DFT results

1. 4H-CSi (space group P6₃mc), ruthenium diffusing interstitially, path: the lowest for long-range travel within one plane, charge 0: r²SCAN (remark: a rival form or path lies close; it may have changed its form; not checked against measurements) migration barrier Em (ε_biaxial = -2%, (001) plane) 1.666 eV
2. HfO2 (space group Pca21), Mg migration by the interstitial mechanism, path: the lowest for long-range travel along one line, charge +2: r²SCAN (remark: it may have changed its form; not checked against measurements) migration barrier Em (ε_biaxial = -2%, (001) plane) 2.232 eV
3. wurtzite GaN (space group P63mc), Al migration by the interstitial mechanism, path: the lowest for long-range travel within one plane, charge +3: r²SCAN (remark: it may have changed its form; not checked against measurements) migration barrier Em (ε_biaxial = -2%, (001) plane) 1.276 eV, migration barrier Em (ε_biaxial = +2%, (001) plane) 1.098 eV
4. zircon-type O₄SiZr, phosphorus diffusing interstitially, path: the lowest for long-range travel along one line, charge -1: r²SCAN (remark: a rival form or path lies close; it may have changed its form; not checked against measurements) migration barrier Em (ε_biaxial = -2%, (001) plane) 0.684 eV
5. hexagonal La₂O₃ (space group P3̄m1), hafnium diffusing interstitially, path: the lowest for long-range travel within one plane, charge +4: r²SCAN (remark: it may have changed its form; not checked against measurements) migration barrier Em (ε_biaxial = -2%, (001) plane) 1.686 eV, migration barrier Em (ε_biaxial = +2%, (001) plane) 1.633 eV
6. theta-Al₂O₃ (space group C2/m), tungsten diffusing interstitially, path: the lowest for long-range travel along one line, charge +2: r²SCAN (remark: a rival form or path lies close; the supercell may bias an open shell's anisotropy; it may have changed its form; not checked against measurements) migration barrier Em (ε_biaxial = -2%, (001) plane) 1.412 eV
7. monoclinic ZrO2 (space group P21/c), H migration by the interstitial mechanism, path: the lowest for long-range travel within one plane, charge -1: r²SCAN (remark: it may have changed its form; not checked against measurements) migration barrier Em (ε_biaxial = -2%, (001) plane) 1.540 eV